Computed values

| formula | space group | method | result |
|---|---|---|---|
| triclinic C9H14Cl4 | No. 2 | HSE06 | calculated minimum direct energy gap 6.00 eV; calculated energy gap including spin-orbit interaction 5.98 eV |
| monoclinic Ba2Lu(BO3)2Cl | No. 11 | r2SCAN | conduction-band effective mass 1.00 m₀ |
| Fe2RuPt8 | C2/m | r2SCAN | Fe–Pt nearest-neighbor distance 2.66 Å; Ru–Pt nearest-neighbor distance 2.73 Å |
| orthorhombic BiTiS3 | No. 62 | r2SCAN+rVV10 | Vzz(Bi) -29.5 ×10²¹ V/m²; (Vxx − Vyy)/Vzz at the Bi site 0.73; size of the Bi NMR quadrupolar coupling CQ 301 MHz; highest zero-field quadrupole resonance frequency of the Bi nuclei 47.9 MHz; Vzz(Ti) -4.57 ×10²¹ V/m²; (Vxx − Vyy)/Vzz at the Ti site 0.11 |
| monoclinic K2PbCeBr8 | No. 10 | r2SCAN+rVV10 | 3p orbital population per K atom (occupied states) 6.0; K 3p-band center vs. VBM (occupied states) -12.26 eV; 6s orbital population per Pb atom (occupied states) 2.0; Pb 6s-band center vs. VBM (occupied states) -6.53 eV; 6p orbital population per Pb atom (occupied states) 1.3; 5d orbital population per Ce atom (occupied states) 2.0 |
| SrLa8 | I4/mmm | r2SCAN | atomic volume 38.7 Å³/atom |
| TlAg2AuBr8 | P-1 | r2SCAN+rVV10 | Vzz(Tl) 33.9 ×10²¹ V/m²; (Vxx − Vyy)/Vzz at the Tl site 0.31; Vzz(Ag) 6.86 ×10²¹ V/m²; (Vxx − Vyy)/Vzz at the Ag site 0.53 |
| rhombohedral Y2GaSe | No. 166 | r2SCAN | ε″ (interband, 3 eV) 6.4; ε″ (interband, 5 eV) 6.8 |
| monoclinic Ca8In2Ga | No. 12 | r2SCAN | atomic volume 32.6 Å³/atom |
| tetragonal Zr3Al2 | No. 136 | r2SCAN | R at λ = 450 nm 45 %; R at λ = 550 nm 44 %; R at λ = 633 nm 46 %; R at λ = 650 nm 48 % |
| orthorhombic yttrium oxide (Y2O3) | No. 61 | r2SCAN shifted to the HSE06 gap | lowest photon energy with direct absorption coefficient α_dir ≥ 1 μm⁻¹ 6.17 eV; calculated excess of the optical onset over the energy gap 0.07 eV; lowest photon energy with direct absorption coefficient α_dir ≥ 10 μm⁻¹ 6.38 eV; α_dir(589 nm) 0.00 per μm; ideal solar cell efficiency for a 0.5 μm thick absorber with direct absorption only 0.0 % |
| orthorhombic Cr2Rh5Ir | No. 38 | r2SCAN | net spin moment 0.00 Bohr magnetons per atom |
| LaRhPdGe2 | P4/nmm | r2SCAN | ε″ (interband, 3 eV) 9.5; ε″ (interband, 5 eV) 7.8 |
| Li6MgO4 | P42/nmc | r2SCAN | r2SCAN band gap without spin-orbit coupling 5.36 eV |
| orthorhombic ScMgNi10 | No. 47 | r2SCAN | Sc magnetic moment -0.12 Bohr magnetons |
| Ti2FeAs | P21/m | r2SCAN | formation energy -0.54 eV atom⁻¹ |